Computed values

antipolar Pbca phase of ZrO<sub>2</sub> with Cr substituted on 6.25% of the cation sites and 1.56% of the O sites vacant for charge compensation, stress-free, one quasi-random Zr30Cr2O63 cell; HSE06 on r²SCAN+rVV10 geometries (remark: not checked against measurements); calculated band gap (counting any defect levels) 4.36 eV
polar orthorhombic ZrO<sub>2</sub> (space group 29) with cation-site Mg at 6.25% and compensating O vacancies on 3.12% of the O sublattice, stress-free, one quasi-random Zr30Mg2O62 cell; HSE06 (remark: not checked against measurements); calculated band gap (counting any defect levels) 5.31 eV
polar orthorhombic ZrO<sub>2</sub> (space group 29) with cation-site Mg at 3.12% and compensating O vacancies on 1.56% of the O sublattice, clamped to the polar phase's (111) plane at +2% biaxial strain, in its own lowest orientation, one quasi-random Zr31MgO63 cell; HSE06 on r²SCAN+rVV10 geometries (remark: not checked against measurements); calculated band gap (counting any defect levels) 5.15 eV
w-AlN with Zn at 18.8% of the metal sites and charge-balancing vacancies at 6.25% of the N sites, stress-free, one quasi-random Al39Zn9N45 cell; r2SCAN (remark: the same calculation in HSE06 missed its lab check); calculated band gap (counting any defect levels) 1.35 eV
anatase-phase TiO<sub>2</sub> with 2 Lu substituted for Ti and 1 O atom removed in a cell of 12 formula units, lowest arrangement found, stress-free, space group P1; DD-PBE0 on r²SCAN+rVV10 geometries (remark: not checked against measurements; 4f levels left out); calculated band gap 4.41 eV
layered hexagonal (held flat) GaN with Ca on 16.7% of the cation sites and Ta on 8.33% of the cation sites, stress-free, one quasi-random Ga36Ca8Ta4N48 cell; r²SCAN+rVV10 (remark: the same calculation in HSE06 missed its lab check); calculated band gap (counting any defect levels) 1.59 eV
tetragonal (P42/nmc) HfO2 with Dy on 18.8% of the cation sites and compensating vacancies on 4.69% of the O sites, stress-free, one quasi-random Hf26Dy6O61 cell; PBEsol (remark: not checked against measurements; the tetragonal cell is distorted, and is tetragonal only on average; nearer to cubic than to tetragonal; 4f levels left out); calculated band gap (counting any defect levels) 4.13 eV
antipolar orthorhombic (Pbca) ZrO2 with Y on 12.5% of the cation sites and Nb on 12.5% of the cation sites, stress-free, one quasi-random Zr24Y4Nb4O64 cell; HSE06 on r²SCAN+rVV10 geometries (remark: not checked against measurements); calculated band gap (counting any defect levels) 4.48 eV
BiScO<sub>3</sub> [R3c]; HSE06 on r²SCAN+rVV10 geometries; calculated band gap 4.25 eV
polar orthorhombic Hf<sub>0.5</sub>Zr<sub>0.5</sub>O<sub>2</sub> whose cation sites are 12.5% Gd and 6.25% Ce, with 3.12% of the O sites vacant to compensate, stress-free, one quasi-random Hf13Zr13Gd4Ce2O62 cell; r2SCAN (remark: not checked against measurements; the polar phase is strongly distorted; a more distorted form of the stress-free polar phase is lower; 4f levels left out); calculated band gap (counting any defect levels) 2.33 eV
polar orthorhombic (Pca21) ZrO2 with Y on 6.25% of the cation sites and compensating vacancies on 1.56% of the O sites, clamped to the polar phase's (001) plane at -3% biaxial strain, in its own lowest orientation, one quasi-random Zr30Y2O63 cell; HSE06 on r²SCAN+rVV10 geometries (remark: not checked against measurements); calculated band gap (counting any defect levels) 4.89 eV
monoclinic (P21/c) HfO2 with Ti on 25% of the cation sites, stress-free, one quasi-random Hf24Ti8O64 cell; HSE06 on r²SCAN+rVV10 geometries (remark: not checked against measurements); calculated band gap (counting any defect levels) 4.33 eV